Calculated properties

r2SCAN+rVV10 with HSE06 band edges gives IrTe$_2$/1L HfSe$_2$ (remark: this method failed a lab check: a barrier's change between two contacts, against spectra) an n-type Schottky barrier height of 0.318 eV and a p-type Schottky barrier height of 0.818 eV.
r2SCAN+rVV10 with HSE06 band edges predicts that a LaRu$_2$(110) [Fd$\bar{3}$m] contact to Bi$_2$S$_3$(100) [Pnma] (remark: this method failed a lab check: a barrier's change between two metals on one substrate) has an n-type Schottky barrier height of 0.0281 eV and a p-type Schottky barrier height of 1.60 eV.
r2SCAN+rVV10 with HSE06 band edges predicts that a TiTe$_2$(0001) [P$\bar{3}$m1] contact to MgAl$_2$Se$_4$(0001) [R$\bar{3}$m] (remark: this method failed a lab check: a barrier's change between two metals on one substrate) has an n-type Schottky barrier height of 1.50 eV and a p-type Schottky barrier height of 0.458 eV.
r2SCAN+rVV10 with HSE06 band edges predicts that a Mg(0001) [P6$_3$/mmc] contact to La$_2$O$_3$(0001) [P$\bar{3}$m1] (remark: this method failed a lab check: a barrier's change between two metals on one substrate) has an n-type Schottky barrier height of 1.37 eV and a p-type Schottky barrier height of 3.91 eV.
r2SCAN+rVV10 with HSE06 band edges predicts that a Hf(0001) [P6$_3$/mmc] contact to BiInO$_3$(100) [Pna2$_1$] (remark: this method failed a lab check: a barrier's change between two metals on one substrate) has an n-type Schottky barrier height of 1.95 eV and a p-type Schottky barrier height of 1.89 eV.
r2SCAN+rVV10 with HSE06 band edges gives Fm-3m Pb(111) on F-43m BAs(111)B, fit 2 (remark: this method failed a lab check: a barrier's change between two metals on one substrate) an n-type Schottky barrier height of 1.61 eV and a p-type Schottky barrier height of 0.144 eV.
r2SCAN+rVV10 with HSE06 band edges gives a NiMnSb(111) [F$\bar{4}$3m] contact to Bi$_2$O$_3$(10$\bar{1}$) [P2$_1$/c] (remark: this method failed a lab check: a barrier's change between two metals on one substrate) an n-type Schottky barrier height of 1.20 eV and a p-type Schottky barrier height of 1.86 eV.
r2SCAN+rVV10 with HSE06 band edges gives an YPd$_3$(100) [Pm$\bar{3}$m] contact to ZnSiAs$_2$(110) [I$\bar{4}$2d], coincidence cell 2 (remark: this method failed a lab check: a barrier's change between two metals on one substrate) an n-type Schottky barrier height of 0.980 eV and a p-type Schottky barrier height of 0.714 eV.
r2SCAN+rVV10 with HSE06 band edges predicts that Im-3m W(100) on R-3m AgScO2(01-12) (remark: this method failed a lab check: a barrier's change between two metals on one substrate) has an n-type Schottky barrier height of 0.891 eV and a p-type Schottky barrier height of 2.63 eV.
r2SCAN+rVV10 with HSE06 band edges predicts that Pmmn CuTe(001) on P21 Te2O5(10-1), fit 2 (remark: this method failed a lab check: a barrier's change between two metals on one substrate) has an n-type Schottky barrier height of 0.288 eV and a p-type Schottky barrier height of 3.05 eV.
r2SCAN+rVV10 with HSE06 band edges predicts that a TaB$_2$(0001) [P6/mmm] contact to Sr$_3$V$_2$O$_8$(0001) [R$\bar{3}$m] (remark: this method failed a lab check: a barrier's change between two metals on one substrate) has an n-type Schottky barrier height of 0.439 eV and a p-type Schottky barrier height of 4.79 eV.
r2SCAN+rVV10 with HSE06 band edges predicts that a NbRh$_3$(100) [Pm$\bar{3}$m] contact to As$_2$Te$_3$(001) [C2/m] (remark: this method failed a lab check: a barrier's change between two metals on one substrate) has an n-type Schottky barrier height of -0.0583 eV and a p-type Schottky barrier height of 0.723 eV.